Crystal, Space group, Theory, Remark, me* [m_e]
monoclinic ordered CaMg2Te2.5S0.5, C2/m, DFT-PBEsol, doubtful, 0.33
rhombohedral NbKO2, R3m, DFT-PBEsol, doubtful, 0.69
Au2N2C2SO, Pm, DFT (LDA), doubtful: it relaxed to a cell whose proportions differ from the given one's by over 8%, 1.20
orthorhombic Hf2PbSrO6, Imm2, optB86b-vdW, -, 0.49
trigonal magnesium hexafluorostannate, P312, r²SCAN+D3(BJ), -, 0.62
cubic Ca3GeO5, P-43m, MS1, -, 0.43
tetragonal Ag2MgSiS4, I-4, DFT-r2SCAN, -, 0.25
rhombohedral HgRuSrH6, R3m, DFT-HSE06, doubtful, 1.85
LiMgHgAs, F-43m, DFT-r2SCAN, doubtful, 0.09
Sr5Te3SSe, Cm, DFT-PBEsol, doubtful, 0.36
tetragonal CdBeSi2P4, I-4, DFT-HSE06, doubtful, 0.33
orthorhombic ScAg2F5, Immm, DFT-PBEsol, -, 0.62
La2Al2SeS3, Pm, AM05, -, 0.59
tetragonal Al4GaN2P3, I-4m2, HISS+SOC, -, 0.22
orthorhombic ordered YIn0.5Ga0.5N2, Amm2, DFT-PBEsol, -, 0.21
SrBe2P2, I4/mmm, WC, -, 0.28
cubic TaTlRa2O6, Fm-3m, LAK, -, 0.33
orthorhombic Ca2AsF, Pmmn, DFT-PBEsol, -, 0.27
monoclinic Sn4HfS10, C2/m, r²SCAN+rVV10, doubtful, 1.35
LiCaSeCl, R3m, DFT-HSE06, -, 0.41
ScAlN2, R-3m, optB88-vdW, -, 0.37
orthorhombic Rb2SiP2, Ibam, r²SCAN+D3(BJ), -, 0.63
monoclinic ordered Cs1.5K0.5AgP, Pm, DFT-HSE06, -, 0.40
orthorhombic calcium indium sulfide, Cccm, r²SCAN+D3(BJ)-ATM, doubtful, 0.29